Calculated properties

Sc$_2$GaAl$_3$ (#25); r²SCAN; formation energy -0.55 eV/atom
NiGe (#59); BEEF-vdW; lowest optical phonon at the zone centre (negative if imaginary) 98.42 cm⁻¹
Ti$_5$TaIr$_2$ (#115); LDA; density of states within about 0.2 eV of the Fermi level 1.229 states/eV per atom
beta-HfMo2O8 (C2/c), -1.5% uniaxial strain along [100]; HSE; volume 13.0 Å³/atom
MgTe (#136), P = 0.5 GPa; LDA; mean electronic relative permittivity 5.392; long-wavelength refractive index (mean over directions) 2.322; birefringence (extraordinary less ordinary index) -0.001
PbO (#87); r2SCAN+rVV10; lowest optical phonon at the zone centre (negative if imaginary) 21.12 cm⁻¹
La$_2$InSi (#225), lattice fixed to that of La$_2$InGa; WC; density of states within about 0.2 eV of the Fermi level 0.881 states/eV per atom; mean Fermi velocity 3.868 10⁵ m/s
Al$_4$AsP$_3$ (#38); HLE17; calculated smallest direct gap 2.600 eV